Relaxed structures from a DFT study of BAs (F-43m); in shear on (001) along [100]

They can include metastable forms, forms that only their symmetry keeps from distorting, and reference structures, such as a clean host or a free molecule. Many lattices were held, and may come from another functional.

The crystal (BAs), relaxed in r2SCAN with its shear strain held at 1.4% and its other strains free:
{"group": "C2", "cell": {"a": 4.786, "b": 4.786, "c": 3.361, "beta": 134.59}, "sites": [["As", "2b", 0, 0.7494, 0.5], ["B", "2a", 0, 0.0006, 0]]}

The crystal (BAs), relaxed in r2SCAN with its shear strain held at 3.5% and its other strains free:
{"group": "C2", "cell": {"a": 4.786, "b": 4.784, "c": 3.327, "beta": 133.95}, "sites": [["As", "2b", 0, 0.7486, 0.5], ["B", "2a", 0, 0.0014, 0]]}

The crystal (BAs), relaxed in r2SCAN with its shear strain held at 7% and its other strains free:
{"group": "C2", "cell": {"a": 4.786, "b": 4.778, "c": 3.276, "beta": 132.79}, "sites": [["As", "2b", 0, 0.7472, 0.5], ["B", "2a", 0, 0.0028, 0]]}

The crystal (BAs), relaxed in r2SCAN with its shear strain held at 10.5% and its other strains free:
{"group": "C2", "cell": {"a": 4.786, "b": 4.77, "c": 3.229, "beta": 131.55}, "sites": [["As", "2b", 0, 0.7459, 0.5], ["B", "2a", 0, 0.0041, 0]]}

The crystal (BAs), relaxed in r2SCAN with its shear strain held at 14% and its other strains free:
{"group": "C2", "cell": {"a": 4.787, "b": 4.759, "c": 3.188, "beta": 130.22}, "sites": [["As", "2b", 0, 0.7445, 0.5], ["B", "2a", 0, 0.0055, 0]]}

The crystal (BAs), relaxed in r2SCAN with its shear strain held at 17.5% and its other strains free:
{"group": "C2", "cell": {"a": 4.788, "b": 4.742, "c": 3.149, "beta": 128.86}, "sites": [["As", "2b", 0, 0.7427, 0.5], ["B", "2a", 0, 0.0073, 0]]}

The crystal (BAs), relaxed in r2SCAN with its shear strain held at 21% and its other strains free:
{"group": "C2", "cell": {"a": 4.79, "b": 4.716, "c": 3.113, "beta": 127.44}, "sites": [["As", "2b", 0, 0.7403, 0.5], ["B", "2a", 0, 0.0097, 0]]}

The crystal (BAs), relaxed in r2SCAN with its shear strain held at 24.5% and its other strains free:
{"group": "C2", "cell": {"a": 4.793, "b": 4.703, "c": 3.078, "beta": 126.03}, "sites": [["As", "2b", 0, 0.7387, 0.5], ["B", "2a", 0, 0.0113, 0]]}

The crystal (BAs), relaxed in r2SCAN with its shear strain held at 28% and its other strains free:
{"group": "C2", "cell": {"a": 4.795, "b": 4.683, "c": 3.047, "beta": 124.54}, "sites": [["As", "2b", 0, 0.7365, 0.5], ["B", "2a", 0, 0.0135, 0]]}

The crystal (BAs), relaxed in r2SCAN with its shear strain held at 31.5% and its other strains free:
{"group": "C2", "cell": {"a": 4.799, "b": 4.662, "c": 3.016, "beta": 123.07}, "sites": [["As", "2b", 0, 0.7342, 0.5], ["B", "2a", 0, 0.0158, 0]]}

The crystal (BAs), relaxed in r2SCAN with its shear strain held at 35% and its other strains free:
{"group": "C2", "cell": {"a": 4.802, "b": 4.645, "c": 2.99, "beta": 121.52}, "sites": [["As", "2b", 0, 0.7318, 0.5], ["B", "2a", 0, 0.0182, 0]]}

The crystal (BAs), relaxed in r2SCAN with its shear strain held at 42% and its other strains free:
{"group": "C2", "cell": {"a": 4.772, "b": 4.644, "c": 2.882, "beta": 118.63}, "sites": [["As", "2b", 0, 0.72, 0.5], ["B", "2a", 0, 0.03, 0]]}

The crystal (BAs), relaxed in r2SCAN with its shear strain held at 40.25% and its other strains free:
{"group": "C2", "cell": {"a": 4.789, "b": 4.635, "c": 2.927, "beta": 119.27}, "sites": [["As", "2b", 0, 0.7248, 0.5], ["B", "2a", 0, 0.0252, 0]]}

The crystal (BAs), relaxed in r2SCAN with its shear strain held at 38.5% and its other strains free:
{"group": "C2", "cell": {"a": 4.797, "b": 4.63, "c": 2.952, "beta": 120.03}, "sites": [["As", "2b", 0, 0.7272, 0.5], ["B", "2a", 0, 0.0228, 0]]}

The crystal (BAs), relaxed in r2SCAN with its shear strain held at 37.2% and its other strains free:
{"group": "C2", "cell": {"a": 4.799, "b": 4.635, "c": 2.966, "beta": 120.59}, "sites": [["As", "2b", 0, 0.7289, 0.5], ["B", "2a", 0, 0.0211, 0]]}

The crystal (BAs), relaxed in PBEsol with its shear strain held at 1.4% and its other strains free:
{"group": "C2", "cell": {"a": 4.767, "b": 4.766, "c": 3.347, "beta": 134.59}, "sites": [["As", "2b", 0, 0.7493, 0.5], ["B", "2a", 0, 0.0007, 0]]}

The crystal (BAs), relaxed in PBEsol with its shear strain held at 3.5% and its other strains free:
{"group": "C2", "cell": {"a": 4.766, "b": 4.765, "c": 3.314, "beta": 133.95}, "sites": [["As", "2b", 0, 0.7484, 0.5], ["B", "2a", 0, 0.0016, 0]]}

The crystal (BAs), relaxed in PBEsol with its shear strain held at 7% and its other strains free:
{"group": "C2", "cell": {"a": 4.765, "b": 4.758, "c": 3.262, "beta": 132.79}, "sites": [["As", "2b", 0, 0.7468, 0.5], ["B", "2a", 0, 0.0032, 0]]}

The crystal (BAs), relaxed in PBEsol with its shear strain held at 10.5% and its other strains free:
{"group": "C2", "cell": {"a": 4.764, "b": 4.749, "c": 3.215, "beta": 131.53}, "sites": [["As", "2b", 0, 0.7452, 0.5], ["B", "2a", 0, 0.0048, 0]]}

The crystal (BAs), relaxed in PBEsol with its shear strain held at 14% and its other strains free:
{"group": "C2", "cell": {"a": 4.763, "b": 4.732, "c": 3.171, "beta": 130.22}, "sites": [["As", "2b", 0, 0.7431, 0.5], ["B", "2a", 0, 0.0069, 0]]}

The crystal (BAs), relaxed in PBEsol with its shear strain held at 17.5% and its other strains free:
{"group": "C2", "cell": {"a": 4.762, "b": 4.71, "c": 3.129, "beta": 128.87}, "sites": [["As", "2b", 0, 0.7407, 0.5], ["B", "2a", 0, 0.0093, 0]]}

The crystal (BAs), relaxed in PBEsol with its shear strain held at 21% and its other strains free:
{"group": "C2", "cell": {"a": 4.76, "b": 4.686, "c": 3.092, "beta": 127.44}, "sites": [["As", "2b", 0, 0.7383, 0.5], ["B", "2a", 0, 0.0117, 0]]}

The crystal (BAs), relaxed in PBEsol with its shear strain held at 24.5% and its other strains free:
{"group": "C2", "cell": {"a": 4.762, "b": 4.658, "c": 3.054, "beta": 126.05}, "sites": [["As", "2b", 0, 0.7351, 0.5], ["B", "2a", 0, 0.0149, 0]]}

The crystal (BAs), relaxed in PBEsol with its shear strain held at 28% and its other strains free:
{"group": "C2", "cell": {"a": 4.764, "b": 4.628, "c": 3.016, "beta": 124.64}, "sites": [["As", "2b", 0, 0.7321, 0.5], ["B", "2a", 0, 0.0179, 0]]}

The crystal (BAs), relaxed in PBEsol with its shear strain held at 31.5% and its other strains free:
{"group": "C2", "cell": {"a": 4.767, "b": 4.606, "c": 2.978, "beta": 123.24}, "sites": [["As", "2b", 0, 0.7286, 0.5], ["B", "2a", 0, 0.0214, 0]]}

The crystal (BAs), relaxed in PBEsol with its shear strain held at 38.5% and its other strains free:
{"group": "C2", "cell": {"a": 4.778, "b": 4.545, "c": 2.883, "beta": 120.68}, "sites": [["As", "2b", 0, 0.7173, 0.5], ["B", "2a", 0, 0.0327, 0]]}

The crystal (BAs), relaxed in PBEsol with its shear strain held at 35% and its other strains free:
{"group": "C2", "cell": {"a": 4.772, "b": 4.57, "c": 2.931, "beta": 121.97}, "sites": [["As", "2b", 0, 0.723, 0.5], ["B", "2a", 0, 0.027, 0]]}

The crystal (BAs), relaxed in RPBE with its shear strain held at 1.4% and its other strains free:
{"group": "C2", "cell": {"a": 4.839, "b": 4.839, "c": 3.398, "beta": 134.59}, "sites": [["As", "2b", 0, 0.7495, 0.5], ["B", "2a", 0, 0.0005, 0]]}

The crystal (BAs), relaxed in RPBE with its shear strain held at 3.5% and its other strains free:
{"group": "C2", "cell": {"a": 4.839, "b": 4.838, "c": 3.364, "beta": 133.95}, "sites": [["As", "2b", 0, 0.7486, 0.5], ["B", "2a", 0, 0.0014, 0]]}

The crystal (BAs), relaxed in RPBE with its shear strain held at 7% and its other strains free:
{"group": "C2", "cell": {"a": 4.839, "b": 4.832, "c": 3.312, "beta": 132.8}, "sites": [["As", "2b", 0, 0.7473, 0.5], ["B", "2a", 0, 0.0027, 0]]}

The crystal (BAs), relaxed in RPBE with its shear strain held at 10.5% and its other strains free:
{"group": "C2", "cell": {"a": 4.84, "b": 4.824, "c": 3.264, "beta": 131.56}, "sites": [["As", "2b", 0, 0.746, 0.5], ["B", "2a", 0, 0.004, 0]]}

The crystal (BAs), relaxed in RPBE with its shear strain held at 14% and its other strains free:
{"group": "C2", "cell": {"a": 4.84, "b": 4.814, "c": 3.223, "beta": 130.23}, "sites": [["As", "2b", 0, 0.7448, 0.5], ["B", "2a", 0, 0.0052, 0]]}

The crystal (BAs), relaxed in RPBE with its shear strain held at 17.5% and its other strains free:
{"group": "C2", "cell": {"a": 4.84, "b": 4.799, "c": 3.184, "beta": 128.83}, "sites": [["As", "2b", 0, 0.7431, 0.5], ["B", "2a", 0, 0.0069, 0]]}

The crystal (BAs), relaxed in RPBE with its shear strain held at 21% and its other strains free:
{"group": "C2", "cell": {"a": 4.84, "b": 4.777, "c": 3.147, "beta": 127.41}, "sites": [["As", "2b", 0, 0.7408, 0.5], ["B", "2a", 0, 0.0092, 0]]}

The crystal (BAs), relaxed in RPBE with its shear strain held at 24.5% and its other strains free:
{"group": "C2", "cell": {"a": 4.842, "b": 4.757, "c": 3.113, "beta": 125.97}, "sites": [["As", "2b", 0, 0.7388, 0.5], ["B", "2a", 0, 0.0112, 0]]}

The crystal (BAs), relaxed in RPBE with its shear strain held at 28% and its other strains free:
{"group": "C2", "cell": {"a": 4.843, "b": 4.736, "c": 3.081, "beta": 124.48}, "sites": [["As", "2b", 0, 0.7366, 0.5], ["B", "2a", 0, 0.0134, 0]]}

The crystal (BAs), relaxed in RPBE with its shear strain held at 31.5% and its other strains free:
{"group": "C2", "cell": {"a": 4.845, "b": 4.718, "c": 3.051, "beta": 122.97}, "sites": [["As", "2b", 0, 0.7343, 0.5], ["B", "2a", 0, 0.0157, 0]]}

The crystal (BAs), relaxed in RPBE with its shear strain held at 38.5% and its other strains free:
{"group": "C2", "cell": {"a": 4.826, "b": 4.701, "c": 2.979, "beta": 119.83}, "sites": [["As", "2b", 0, 0.727, 0.5], ["B", "2a", 0, 0.023, 0]]}

The crystal (BAs), relaxed in RPBE with its shear strain held at 42% and its other strains free:
{"group": "C2", "cell": {"a": 4.817, "b": 4.692, "c": 2.907, "beta": 118.61}, "sites": [["As", "2b", 0, 0.7187, 0.5], ["B", "2a", 0, 0.0313, 0]]}

The crystal (BAs), relaxed in RPBE with its shear strain held at 35% and its other strains free:
{"group": "C2", "cell": {"a": 4.842, "b": 4.7, "c": 3.02, "beta": 121.42}, "sites": [["As", "2b", 0, 0.7312, 0.5], ["B", "2a", 0, 0.0188, 0]]}
